BaPd8P2 [C2/m] was studied in GGA-PBEsol, where its enthalpy of formation equals -0.59 eV/atom.

Gold on the niobium site (AuNb) (5-fold site) in Ba2Nb5O9 [P4/mmm, #123] (substituted fraction x = 1/10) was studied in HSE, where its substitution energy E_sub equals 4.44 eV.

Within optB88-vdW, mercury on the gallium site (HgGa) (5-fold site) in Ba2Zn4Ga3Ge [C222, #21] (substituted fraction x = 1/9) (remark: doubtful: it includes the strain energy of another functional's geometry) is found to have a substitution energy E_sub of 0.19 eV.

Within r²SCAN, neutral copper in an interstitial position (Cu_i) in Sn2Si5CGe6 [P1, #1] (supercell of 28 atoms) is found to have a M_tot per cell of 0.996 μ_B and a max. atomic spin moment ms of 0.115 μ_B.

Within GGA-PBEsol, the (100) surface of Rh2In2Sn [P4/mbm] (7.1 Å film) is found to have a D(E) averaged from about 0.2 eV below to about 0.2 eV above EF of 0.660 states/eV per atom.

A slab cut parallel to the (311) plane of IrSn2 (around 8 angstroms thick, outermost tin swapped out for lead) was studied in HSE, where its theoretical bandgap energy equals 0.00 eV.

Within r²SCAN, Zr2IrPtSi2 [Pmn21, #31] is found to have a unit cell dimension a of 3.921 Å, a lattice parameter b of 6.612 Å and a cell parameter along the c axis of 7.484 Å.

Within r2SCAN+rVV10, a LaPtSbO6(11-20) slab [P312, #149] (film thickness 10.5 Å) is found to have a theoretical direct band gap of 1.144 eV.

Within r²SCAN, cobalt on the gallium site (CoGa) in AgZn2GaSe4 [Pm, #6] (substituted fraction x = 1/4) is found to have a unit cell dimension a of 6.737 Å, a lattice parameter b of 3.968 Å, a cell parameter along the c axis of 7.103 Å, a doped-site bond distance d_avg, averaged over the 4 nearest neighbours of 2.428 Å and a ΔV/V (per-atom volumes) of -1.039 %.

an ordered InSe0.5S0.5(1 0 0) slab [P2/m, #10] (film thickness 18.5 Å) was studied in HSE, where its theoretical bandgap energy equals 0.00 eV.

Antimony on the tantalum site (SbTa) in TaSn3S7Se [P3m1, #156] (substituted fraction x = 1/4) was studied in optB88-vdW, where its D(E) averaged from about 0.4 eV below to about 0.4 eV above EF equals 0.156 states/eV per atom.

Tantalum on the vanadium site (Ta_V) (next to 3 N) in V8Ga2C3N3 [P-3m1, #164] (Ta doping level: 12.5%) was studied in LAK, where its D(E) averaged from about 0.4 eV below to about 0.4 eV above EF equals 0.518 states/eV per atom.

a half-Heusler TaCoSn(1 1 0) slab (film thickness 8.3 Å) was studied in GGA-PBEsol, where its surface formation energy equals 2.45 J m-2.

a Ba6Mg2In(1 0 0) slab [Fmmm, #69] (film thickness 12.1 Å) was studied in BLYP, where its vacuum work function equals 0.86 eV.

The (110) surface of ZrCu2Zn [Fm-3m] (8.7 Å film) was studied in GGA-PBEsol, where its surface formation energy equals 1.89 J m-2.

Within MEAM (force field), a TiNi4Al5(1 1 0) slab [P4/mmm, #123] (film thickness 8.1 Å) is found to have a surface formation energy of 1.58 J m-2.